First-principles data

crystal, case, functional, remark, result
amorphous indium zinc oxide with an atomic In:Zn ratio of 1:2, "H atom (neighbours Zn at 1.73 Å (which has 4 O), Zn at 1.75 Å (5 O), Zn at 1.77 Å (4 O); nearest O at 2.39 and 2.41 Å) at interstitial H (charge -1; as H on metal; nearest metals Zn at 1.7 Å, Zn at 1.7 Å, Zn at 1.8 Å, Zn at 2.8 Å and In at 3.2 Å)", LAK on r2SCAN geometries, "such values missed their lab check, which had only other elements; a learned potential made the glass; it may ionize in a larger cell; usually not the lowest form at this charge", quadrupole coupling C_Q of ²H -0.032 MHz; field-gradient asymmetry η 0.65
tetragonal (P42/nmc) ZrO2 with Ge on 6.25% of the cation sites, "clamped to the polar phase's (111) plane at -2% biaxial strain, in its own lowest orientation, one quasi-random Zr30Ge2O64 cell", r2SCAN+rVV10, -, volume per cation site 33.45 Å³; mean in-plane stress (positive if tensile) -2.0 GPa
dissociation step Zn(C5H7O2)* → Zn* + C5H7O2* (C5H7O2 = acetylacetonate) on Cu(111), acac: acetylacetonate, rev-vdW-DF2, this method puts whole depositions too far uphill, reaction energy (each species adsorbed separately) 0.80 eV
two-atom system of uncharged Br and Mo in free space, "lowest electronic state found, unrestricted calculation", scalar-relativistic r2SCAN, -, expectation value of S² (0.3 Å apart) 4.75; expectation value of S² (0.35 Å apart) 0.76; expectation value of S² (0.4 Å apart) 0.76; expectation value of S² (0.45 Å apart) 0.76; expectation value of S² (0.5 Å apart) 3.75; expectation value of S² (0.6 Å apart) 0.76
A-type lanthana, molybdenum on the lanthanum site (MoLa), DD-RSH-CAM, -, "distance from the Mo atom to its nearest neighbour, O (charge -3) 2.09 Å; displacement of the Mo atom from the lattice site (charge -3) 1.09 Å"
(-111) facet of monoclinic HfO2 bearing 2.3 terminal and 2.3 bridging hydroxyl (OH) groups per square nanometer, "reaction Hf(NMe2)4 → Hf(NMe2)3* + NMe2* (with further changes of bonds; Hf(NMe2)4 = tetrakis(dimethylamido)hafnium), 1.31 nm² periodic slab model", optB88-vdW//r2SCAN+rVV10, not checked against measurements; other bonds change too, "reaction energy (from the separated reactants to the adsorbed products, with the surface annealed) -4.10 eV"
Cu2O(100) with 5.6×10¹⁴ cm⁻² bridging OH (copper native oxide model), "reaction O-H* + MoCl5 → O-MoCl4* + HCl at a full inhibitor layer of butylphosphonic acid (bound by BuPO3H2 + OH* → PC4H10O3* + H2O; 5.6 per nm²), less one molecule per cell,, 1.43 nm² periodic slab model", optB88-vdW//r2SCAN+rVV10, "not checked against measurements; a higher saddle may lie on the way; a surface atom is drawn up, over an unknown barrier; an unconfirmed saddle; its electronic state is in doubt; the adsorbed precursor is ionized, so this holds only at about one per cell; the reference layer relaxed to a lower form", activation barrier (from the adsorbed state) 1.31 eV
bare anatase TiO2(101) slab, "ordered monolayer of the thiol C2H6S (R-SH → RS* + H*, R = ethyl, H* on a surface anion), coverage 2.58 molecules nm⁻², 1 per surface cell", rev-vdW-DF2, "protons moved, so the layer isn't quite the equation's product", mean number of bonds to the surface 1 per molecule; bond length from the molecule's S to the surface's Ti 2.74 Å